DFT results

* SrPtIn in P2_13, (0 0 1) surface, t_film = 14.0 Å: HISS computed electronic band gap 0.0 eV